Compound & Symmetry & System & Functional & Frequency ω at which the normalized cumulative κL of 100 nm grains reaches 50% [1/cm] & Frequency ω at which the normalized cumulative κL of 100 nm grains reaches 90% [1/cm] \\
\hline
barium magnesium germanide Ba3MgGe2 & Ibam, orthorhombic & at 300 K & DFT-r2SCAN & 34 & 80 \\
magnesium gallium vanadium oxide MgGaVO4 & P4122, tetragonal & at 300 K & r2SCAN+U & 118 & 257 \\
barium gallate & Cmc21, orthorhombic & at 300 K & DFT-r2SCAN & 48 & 197 \\
tungsten molybdenum oxide WMo2O6 & P42/mnm, tetragonal & at 600 K & r2SCAN+U & 93 & 239 \\